DFT results

Within DFT-PBE, the (101) surface of CuO (P42/mmc) (5.1 Å film) is found to have an average nearest-neighbor distance ⟨d_NN⟩ of 1.859 Å, a height difference between the highest and lowest nuclei in the film of 3.594 Å and a shortest interatomic distance of 1.833 Å. Within rSCAN, the rock-salt magnesium selenide (001) surface (Fm-3m, no. 225) (film thickness 10.9 Å) is found to have a valence band maximum below the vacuum level of 5.68 eV. Within DFT-PBEsol, a neutral As-on-P antisite in Ga4As3P (P-43m, no. 215) (32-atom host supercell) is found to have an average outward displacement of the defect's nearest neighbors of 0.069 Å and a maximum change in position of a host atom of 0.069 Å. A nanosheet of As2Te3 (arsenic telluride) (C2/m, no. 12) (number of layers: 4) was studied in PBE+D3(BJ), where its electron band mass equals 0.89 m0.